{"compound": "reaction Mo(PhEt)2(g) + 22 CH3CH(CH3)OH(g) → Mo(s) + 22 CH3C(CH3)O(g) + 16 CH4(g)", "system": "PhEt: ethylbenzene", "method": "ωB97M-V with measured sublimation enthalpies", "remark": "this method missed its lab check", "298 K reaction enthalpy [eV]": -2.16}
{"compound": "reaction 4/3 AlH3(N(CH3)3)(g) + 1/2 [RuCl4]2(g) → Ru(s) + 4/3 AlCl3(g) + 4/3 N(CH3)3(g) + 2 H2(g)", "method": "ωB97M(2) with measured sublimation enthalpies", "remark": "the same calculation in ωB97M-V missed its lab check", "298 K reaction enthalpy [eV]": -6.03}
{"compound": "the reaction IrCl(CO)3(g) + 1/2 Zn(C2H5)2(g) → Ir(s) + 1/2 ZnCl2(g) + 1/2 C2H4(g) + 1/2 C2H6(g) + 3 CO(g)", "method": "ωB97M(2) with measured sublimation enthalpies", "remark": "the same calculation in ωB97M-V missed its lab check", "298 K reaction enthalpy [eV]": 1.02}
{"compound": "reaction Rh(EtCp)(chd)(g) + 35/2 H2(g) → Rh(s) + 13 CH4(g)", "system": "chd: 1,3-cyclohexadiene", "method": "ωB97M-V with measured sublimation enthalpies", "remark": "this method missed its lab check", "298 K reaction enthalpy [eV]": -13.00}